DFT results

At the DFT-r2SCAN level, SnO2 (P42/mnm) with Mn on 4.17% of the Sn sites (1.1×10²¹ cm⁻³) (periodic array of neutral dopants, at the undoped r2SCAN lattice, no spin-orbit coupling) (remark: not checked against measurements) shows a mean energy of the lowest minority-spin Mn d level in the conduction band (above the valence band edge) of 2.78 eV, a bottom of the lowest minority-spin Mn d level in the conduction band (above the valence band edge) of 2.48 eV, a top of the lowest minority-spin Mn d level in the conduction band (above the valence band edge) of 2.98 eV, a filling of the lowest minority-spin Mn d level in the conduction band of 0.0 % and a share on Mn of the lowest minority-spin Mn d level in the conduction band of 85 %.